Q: What does r²SCAN+rVV10 give for Rh2VTe6 (C2/m)?
A: The largest spin moment within a sphere is 1.50 μB.

Q: What does r²SCAN give for rock-salt ThN (Fm-3m)?
A: The colour CIELAB (L*) is 80, the colour CIELAB (a*) is -7, the colour CIELAB (b*) is 49 and the colour CIELAB (C*) is 49.